DFT results

Ru in place of one Si atom in the top plane of the Si-terminated C49-TiSi2(021) surface, axes a < c < b, Ru relaxes off the site
functional: BEEF-vdW on rescaled rev-vdW-DF2 geometries
remark: the same calculation in rev-vdW-DF2 missed its lab check on pure metals; the real surface would probably be partly covered by its own adatoms
substitution energy (Ru taken from solid Ru, Si returned to solid Si): 0.98 eV
segregation energy (from the like site 5.4 Å deep, negative if this site is favored): -0.18 eV

substitutional Sc on the Si site 2.3 Å below the Mo/Si-terminated (110) surface of tetragonal MoSi2
functional: BEEF-vdW on rescaled rev-vdW-DF2 geometries
remark: the same calculation in rev-vdW-DF2 missed its lab check on pure metals
substitution energy (Sc taken from solid Sc, Si returned to solid Si): 1.09 eV
segregation energy (from the like site 4.5 Å deep, negative if this site is favored): -0.09 eV

substitutional S impurity at a lattice site 0.7 Å beneath the (111) surface of Mo, optimized geometry has S off its nominal site
functional: rev-vdW-DF2
remark: this method missed its lab check on pure metals
substitution energy (S taken from gaseous H2S minus H2, Mo returned to solid Mo): -1.49 eV
segregation energy (from the like site 5.2 Å deep, negative if this site is favored): -2.75 eV

substitutional Ge at the Ti site 5.1 Å below the Si/Ti-terminated Ti5Si3(0001) surface, optimized geometry has Ge off its nominal site
functional: r²SCAN+rVV10 on rescaled rev-vdW-DF2 geometries
remark: the same calculation in rev-vdW-DF2 missed its lab check on pure metals; the slab may have a lower magnetic state
substitution energy (Ge taken from solid Ge, Ti returned to solid Ti): 2.57 eV